Computed values

monoclinic gallium oxide, defect pair of a missing Ga atom and Hf at the Ga position, charge 0, spin 1, on the Ga site with 4 O at a mean 1.84 Å and the Ga site with 4 O at a mean 1.84 Å, about C2h symmetry, nucleus: O with 2 Ga at 1.98 to 1.99 Å, with the most spin, mean of 2 alike; r²SCAN on HSE06 geometries; nuclear quadrupole coupling constant of ¹⁷O -14.2 MHz; spin density integrated over the atom's Voronoi cell 0.903 electrons
zircon (ZrSiO$_{4}$), P at the Si position, charge -2, spin 1/2, about C1 symmetry, nucleus: O with 1 Si at 1.66 Å and 2 Zr at 2.08 to 2.31 Å, 2.87 Å from the atom with the most spin; DFT-HSE06 (remark: this charge is never the stable one; the sign means little, as η is near 1); nuclear quadrupole coupling constant of ¹⁷O 3.10 MHz; η$_{EFG}$ 0.91
monoclinic zirconia [#14], defect pair of H in an interstitial position and Cl at the O position, charge +1, spin 1/2, on the O site with 3 Zr at a mean 2.09 Å, about C1 symmetry, nucleus: O with 1 H at 0.97 Å and 3 Zr at 2.21 to 2.27 Å, 2.27 Å from the atom with the most spin; r²SCAN on HSE06 geometries (remark: this charge is never the stable one); nuclear quadrupole coupling constant of ¹⁷O -5.74 MHz; spin density integrated over the atom's Voronoi cell 0.022 electrons
MgO [Fm-3m], Ga on Mg's site next to N on O's site, charge +1, spin 1/2, about C2v symmetry, nucleus: O with 6 Mg at 2.08 to 2.12 Å, 3.01 Å from the atom with the most spin, mean of 2 alike; r²SCAN on HSE06 geometries; nuclear quadrupole coupling constant of ¹⁷O 0.39 MHz; spin density integrated over the atom's Voronoi cell -0.002 electrons
cubic yttrium oxide, defect pair of N at the O position and N at the O position, charge +3, spin 1/2, about C1 symmetry, nucleus: O with 4 Y at 2.28 to 2.31 Å, 3.66 Å from the atom with the most spin; r²SCAN on HSE06 geometries; nuclear quadrupole coupling constant of ¹⁷O 1.02 MHz; spin density integrated over the atom's Voronoi cell 0.016 electrons
HfZrO$_{4}$ (HZO) [#7], defect pair of Sr at the Hf position and Si at the Hf position, polar orthorhombic phase, Hf and Zr in alternate (001) planes, charge -1, spin 1/2, about C1 symmetry, nucleus: O with 1 O at 2.07 Å, 1 Hf at 2.14 Å and 2 Zr at 2.15 to 2.27 Å, with the most spin; r²SCAN on HSE06 geometries (remark: this charge is never the stable one); nuclear quadrupole coupling constant of ¹⁷O -8.93 MHz; spin density integrated over the atom's Voronoi cell 0.563 electrons
monoclinic hafnium oxide, defect pair of Ti at the Hf position and N at the O position, charge 0, spin 1/2, on the O site with 3 Hf at a mean 2.08 Å, about C1 symmetry, nucleus: O with 3 Hf at 2.02 to 2.16 Å, 2.81 Å from the atom with the most spin; r²SCAN on HSE06 geometries (remark: this charge is never the stable one); nuclear quadrupole coupling constant of ¹⁷O 0.79 MHz; spin density integrated over the atom's Voronoi cell 0.031 electrons
wurtzite zinc oxide [#186], defect pair of Na at the Zn position and Li at the Zn position, charge -1, spin 1/2, about C1 symmetry, nucleus: O with 2 Zn at 1.99 to 2.01 Å, 1 Li at 2.04 Å and 1 Na at 2.28 Å, with the most spin; r²SCAN on HSE06 geometries; nuclear quadrupole coupling constant of ¹⁷O -7.28 MHz; spin density integrated over the atom's Voronoi cell 0.531 electrons
α-alumina [#167], Pt in an interstitial position, charge +1, spin 1/2, about C1 symmetry, nucleus: O with 3 Al at 1.84 to 2.06 Å and 1 Pt at 2.05 Å, 2.05 Å from the atom with the most spin; r²SCAN on HSE06 geometries; nuclear quadrupole coupling constant of ¹⁷O -3.35 MHz; spin density integrated over the atom's Voronoi cell 0.098 electrons
rutile germanium dioxide [#136], defect pair of a missing O atom and F at the O position, charge 0, spin 1/2, about C2v symmetry, nucleus: O with 3 Ge at 1.87 to 1.92 Å, 4.44 Å from the atom with the most spin, mean of 2 alike; r²SCAN on HSE06 geometries; nuclear quadrupole coupling constant of ¹⁷O 7.73 MHz; spin density integrated over the atom's Voronoi cell 0.004 electrons
hexagonal lanthanum oxide, defect pair of Zr at the La position and Al at the La position, charge 0, spin 1/2, about Cs symmetry, nucleus: O with 1 Zr at 2.05 Å and 3 La at 2.40 to 2.46 Å, 2.05 Å from the atom with the most spin, mean of 2 alike; r²SCAN on HSE06 geometries (remark: this charge is never the stable one); nuclear quadrupole coupling constant of ¹⁷O -0.54 MHz; spin density integrated over the atom's Voronoi cell 0.060 electrons
tetragonal HfSiO$_{4}$ (hafnium silicate) [#141], defect pair of a missing O atom and antisite Si on the Hf sublattice, charge -1, spin 1/2, about C1 symmetry, nucleus: O with 1 Si at 1.60 Å and 1 Hf at 2.06 Å, 2.42 Å from the atom with the most spin; r²SCAN on HSE06 geometries; nuclear quadrupole coupling constant of ¹⁷O -3.13 MHz; spin density integrated over the atom's Voronoi cell 0.037 electrons
rutile (titanium dioxide), defect pair of H in an interstitial position and Al at the Ti position, charge +1, spin 1/2, about C1 symmetry, nucleus: O with 2 Ti at 1.85 to 2.06 Å and 1 Al at 1.95 Å, 2.68 Å from the atom with the most spin; DD-PBE0 on HSE06 geometries (remark: the sign means little, as η is near 1); nuclear quadrupole coupling constant of ¹⁷O -1.83 MHz
α-quartz silica [#154], defect pair of Ge at the Si position and Ga at the Si position, charge +1, spin 1, about C1 symmetry, nucleus: O with 2 Si at 1.59 to 1.64 Å, 4.09 Å from the atom with the most spin; r²SCAN on HSE06 geometries; nuclear quadrupole coupling constant of ¹⁷O -4.06 MHz; spin density integrated over the atom's Voronoi cell 0.110 electrons